DFT results

According to Meep, on r2SCAN+U with the gap of HSE06, trirutile cobalt tantalate has a wire-grid extinction ratio at 365 nm of 0.2 dB and a wire-grid transmittance at 365 nm of 96 %.